DFT results

| Compound | Symmetry | System | Functional | Remark | Substitution energy [eV] |
|---|---|---|---|---|---|
| CdS | I4/mmm | Ga substituting for Cd, under +3% of biaxial strain in the (001) plane, 1 in 16 | WC | doubtful: it includes the strain energy of another functional's geometry | 0.01 |
| Hf3TiC4 | Pm-3m | Si substituting for C (next to 4 Hf and 2 Ti), 1 in 16 | DFT-r2SCAN | - | 3.11 |
| ordered TiSi0.75Ge0.25 | #69 | point defect Sb(Ge), substituted fraction x = 1/4 | WC | doubtful: it includes the strain energy of another functional's geometry | 1.06 |
| ordered Ge0.7Si0.3 | #8 | point defect B(Si) (site 3 of 3), substituted fraction x = 1/9 | DFT-r2SCAN | doubtful: it includes the strain energy of another functional's geometry | 0.90 |
| ordered MgSe0.25Te0.75 | #115 | point defect P(Se), substituted fraction x = 1/4 | SevenNet-0 (machine-learned potential) | - | 1.77 |
| ZrNbMo2S8 | #156 | point defect Fe(Mo) (site 2 of 2), substituted fraction x = 1/6 | MACE-MPA-0 (machine-learned potential) | doubtful: it includes the strain energy of another functional's geometry | 2.45 |
| rock salt indium nitride | #225 | point defect Hf(In), substituted fraction x = 1/16 | DFT-PBEsol | - | -3.77 |
| 3C-silicon carbide | #216 | point defect Ga(Si), substituted fraction x = 1/16 | DFT-PBEsol | doubtful | 2.46 |
| YTaW4 | F-43m | Zr substituting for Ta, 1 in 4 | revTPSS | doubtful: it includes the strain energy of another functional's geometry | -0.41 |
| Ba2PbHfO6 | #123 | point defect F(O) (next to 1 Hf and 1 Pb), substituted fraction x = 1/24 | r²SCAN+rVV10 | - | -0.85 |
| Hf2SnTe6 | P-3m1 | In substituting for Sn, 1 in 4 | PET-OMat-S (machine-learned potential) | doubtful: it includes the strain energy of another functional's geometry | 0.10 |
| In3GaN3As | #8 | point defect C(N) (site 2 of 3), at a (11-20) biaxial strain of +1% (ordered structure's axes), site fraction 1/12 | optB88-vdW | doubtful: it includes the strain energy of another functional's geometry | 2.15 |